Computed values

MoP2 (Cmc21) by DFT (r2SCAN) -> phonon-limited resistivity at room temperature along the most conductive direction (r2SCAN) 29.07 μΩ cm, resistivity anisotropy ρ_max/ρ_min (r2SCAN) 1.84, r2SCAN electron-phonon resistivity at 77 K in the Ziman approximation 2.72 μΩ cm, r2SCAN relative temperature coefficient of the electron-phonon resistivity, d(ln ρ)/dT, at room temperature 0.429 % per K, τ_Drude (300 K, r2SCAN) 28.0 fs, r2SCAN plasma frequency 2.09 eV
V-phase Sc2AlSi2 by DFT (r2SCAN) -> phonon-limited resistivity at room temperature along the most conductive direction (r2SCAN) 23.84 μΩ cm
CaIn2 (P63/mmc) by DFT (r2SCAN) -> phonon-limited resistivity at room temperature along the most conductive direction (r2SCAN) 25.05 μΩ cm
NiPd2Te2 (Ibam) by DFT (r2SCAN) -> phonon-limited resistivity at room temperature along the most conductive direction (r2SCAN) 33.67 μΩ cm, resistivity anisotropy ρ_max/ρ_min (r2SCAN) 1.23, r2SCAN electron-phonon resistivity at 77 K in the Ziman approximation 7.74 μΩ cm, r2SCAN relative temperature coefficient of the electron-phonon resistivity, d(ln ρ)/dT, at room temperature 0.346 % per K, Drude relaxation time at room temperature 9.82 fs, r2SCAN plasma frequency 3.63 eV